We ran r²SCAN+rVV10 on one Zn atom on free-standing monolayer 1T-PtS2 with two S vacancies, one in each face and as close as they can be (where it lands) and found that its Bader charge of Zn is 0.81 e, its Hirshfeld moment of Zn is 0.00 μB, its net spin moment is 0 μB, its shortest Zn-S distance is 2.30 Å and its shortest Zn-Pt distance is 2.42 Å. We ran DFT-r2SCAN on Sn on Ga's site next to a vacancy of Ga in InGaZnO4 (P2/m) (Ga and Zn ordered in rows, charge -2, atom: Zn with 5 O at 1.97 to 2.08 Å, 3.1 Å from the defect) and found that its Bader charge of Zn (ground state) is 1.35 e and its change in the Bader charge of Zn (from the perfect crystal) is 0.02 e. We ran DFT-r2SCAN on an Zn atom dissolved interstitially in amorphous CaMgSi2O6 (q = +2, average of the lowest-energy sites of the cells) (remark: a learned potential made the glass) and found that its Bader charge of Zn is 1.35 e and its net spin moment is 0 μB. When an extra Zn atom in amorphous Ta50Si20N30 (relaxed from the largest voids, mean over sites) is calculated with DFT-r2SCAN (remark: a learned potential made the glass), the Bader charge of Zn (at rest) is -0.16 e, the Bader volume of Zn (at rest) is 14.0 Å³, the magnetic moment of Zn (at rest) is 0.0 μB and the distance from Zn to its nearest atom (at rest) is 2.23 Å. We ran DFT-r2SCAN on an extra Zn atom in hydrogenated amorphous silicon carbonitride (SiCN:H) with 39% H (charge 0, mean over cells' lowest sites) (remark: the glass is a bond-switching model) and found that its Bader charge of Zn is 0.81 e and its net spin moment is 0 μB. When the (Zn_Sn–Ta_Sn) defect complex in rutile tin(IV) oxide (P4_2/mnm, no. 136) (charge -1, atom: Zn with 6 O at 2.04 to 2.30 Å, part of the defect) is calculated with DFT-r2SCAN, the Bader charge of Zn (ground state) is 1.42 e. We ran DFT-r2SCAN on Zn substituting for Re at the I2 intrinsic stacking fault on (0001) in rhenium (P6_3/mmc, no. 194) and found that its Bader charge of Zn (on the site nearest the fault plane) is 0.17 e, its distance from Zn to its nearest atom (on the site nearest the fault plane) is 2.761 Å, its Bader charge of Zn (far from the fault) is 0.11 e, its distance from Zn to its nearest atom (far from the fault) is 2.737 Å and its relaxation volume (far from the fault) is -1.1 Å³. When the (H_i–H_i) defect complex in wurtzite zinc monoxide (charge 0, atom: Zn with 4 O at 1.94 to 2.02 Å, 2.0 Å from the defect) is calculated with DFT-r2SCAN, the Bader charge of Zn (ground state) is 1.28 e and the change in the Bader charge of Zn (from the perfect crystal) is 0.01 e. When an extra Zn atom in amorphous Ti42C17N41 (relaxed from the largest voids, mean over sites) is calculated with DFT-r2SCAN (remark: a learned potential made the glass), the Bader charge of Zn (at rest) is 0.71 e, the Bader volume of Zn (at rest) is 12.3 Å³, the magnetic moment of Zn (at rest) is 0.0 μB and the distance from Zn to its nearest atom (at rest) is 2.02 Å. When Zn on Al's site at the coherent twin boundary on (111) in Al (Fm-3m) is calculated with r²SCAN (VASP), the Bader charge of Zn (on the site nearest the fault plane) is -0.6 e, the shortest Zn-Al distance (on the site nearest the fault plane) is 2.814 Å, the displacement of Zn off its site (on the site nearest the fault plane) is 0.00 Å, the Bader charge of Zn (far from the fault) is -0.5 e, the shortest Zn-Al distance (far from the fault) is 2.813 Å and the displacement of Zn off its site (far from the fault) is 0.00 Å. When a surface Zn atom (bonded to 4 S; 2.0 Å below the surface's top heavy atom; one of 6 alike) of bare zinc-blende ZnS(110) is calculated with r²SCAN on r²SCAN+rVV10 geometries, the Bader charge of Zn (ground state) is 0.93 e and the Bader charge of Zn (with the core hole, counting its charge) is 1.42 e. We ran DFT-r2SCAN on Zn substituting for Ru at the (111) coherent twin boundary in elemental ruthenium (Fm-3m, no. 225) and found that its Bader charge of Zn (on the site nearest the fault plane) is 0.31 e, its distance from Zn to its nearest atom (on the site nearest the fault plane) is 2.677 Å, its Bader charge of Zn (far from the fault) is 0.30 e, its distance from Zn to its nearest atom (far from the fault) is 2.719 Å and its relaxation volume (far from the fault) is 0.7 Å³. When an extra Zn atom in amorphous AlN (charge +1, mean over cells' lowest sites) is calculated with DFT-r2SCAN (remark: a learned potential made the glass), the Bader charge of Zn is 0.50 e and the net spin moment is 1 μB. When Zn on Ti's site in amorphous TiN (mean over sites) is calculated with DFT-r2SCAN (remark: a learned potential made the glass), the Bader charge of Zn is 1.05 e, the Bader volume of Zn is 10.6 Å³, the magnetic moment of Zn is 0.0 μB and the distance from Zn to its nearest atom is 2.00 Å. When a Zn atom (in C2H5Zn; bonded to C, and to 2 N of the surface) of the adsorbed product of the step N-H* + ZnEt2 → N-ZnEt* + C2H6 on β-Si3N4 (0001) facet functionalized with NH2 at 6.0/nm² and NH at 6.0/nm² (surface coverage 0.67 nm⁻²) is calculated with r²SCAN on r²SCAN+rVV10 geometries (remark: the product may have lower forms), the Bader charge of Zn (ground state) is 0.98 e, the Bader charge of Zn (with the core hole, counting its charge) is 1.52 e and the adsorbate's gain of Bader electrons with the core hole (which overstates the charge transfer) is 0.29. We ran DFT-r2SCAN on an Zn atom dissolved interstitially in amorphous Al2O3 (q = +1, average of the lowest-energy sites of the cells) (remark: a learned potential made the glass) and found that its Bader charge of Zn is 0.76 e and its net spin moment is 1 μB.